## In2Te2S (R-3m, No. 166)
DFT-LDA results
density of states N(E) averaged over approximately EF ± 0.2 eV: 0.397 states/eV per atom

## Re2CoSi (F-43m), on the lattice of Mn2CoSi
DFT (r2SCAN) results
density of states N(E) averaged over approximately EF ± 0.2 eV: 0.358 states/eV per atom
Fermi-surface average of vF: 4.780 10⁵ m/s
spin polarisation in the vicinity of the Fermi level: -4.79 %
largest local magnetic moment (spin contribution): 1.486 μB

## Ba2NbTiO6 (P4/mmm)
DFT (r2SCAN) results
density of states N(E) averaged over approximately EF ± 0.2 eV: 0.230 states/eV per atom

## Pb2GeSn (P3m1)
DFT-LDA results
density of states N(E) averaged over approximately EF ± 0.2 eV: 0.604 states/eV per atom
Fermi-surface average of vF: 5.882 10⁵ m/s

## C15 Laves phase TaV2
DFT (PBEsol) results
density of states N(E) averaged over approximately EF ± 0.2 eV: 1.492 states/eV per atom

## Zr5CN4 (R-3m, No. 166), ε_biax = +0.8% in the (10-10) plane
DFT (PBEsol) results
density of states N(E) averaged over approximately EF ± 0.2 eV: 0.329 states/eV per atom
elastic strain energy: 2.233 meV per atom
average in-plane stress (tensile positive): 3.781 GPa

## AgCu2In (P4/mmm)
PBEsol+D3 results
density of states N(E) averaged over approximately EF ± 0.2 eV: 0.283 states/eV per atom

## HfTaCSi (R3m, No. 160), ε_biax = +2.4% in the (0001) plane
DFT (PBE) results
density of states N(E) averaged over approximately EF ± 0.2 eV: 0.756 states/eV per atom
Fermi-surface average of vF: 3.373 10⁵ m/s
elastic strain energy: 8.737 meV per atom
average in-plane stress (tensile positive): 3.700 GPa